Simulation summary

ωB97X-D3(BJ) run on gaseous NiCl2(tmeda)⁻, doublet, rearranged, anion of: dichloro(tetramethylethylenediamine)nickel finished: ZPVE = 6.207 eV
ωB97X-D3(BJ) run on gaseous CoCp(C4H6)⁺, doublet, cation of: (butadiene)(cyclopentadienyl)cobalt finished: ZPVE = 4.770 eV
ωB97X-D3(BJ) run on gaseous Fe(C6H6)(C4H6)⁻, doublet, anion of: (benzene)(butadiene)iron (remark: the ion is at best metastable) finished: ZPVE = 5.093 eV
ωB97X-D3(BJ) run on gaseous NiH(dmamp), name: (1-dimethylamino-2-methyl-2-propoxo)hydridonickel finished: ZPVE = 5.658 eV
ωB97X-D3(BJ) run on gaseous MoCl4(thf)2, name: tetrachlorobis(tetrahydrofuran)molybdenum finished: ZPVE = 6.715 eV
ωB97X-D3(BJ) run on gaseous Ge(OH)(iPr-amd)⁻, doublet, rearranged, anion of: (N,N'-diisopropylacetamidinato)(hydroxo)germanium (remark: the ion is at best metastable) finished: ZPVE = 7.004 eV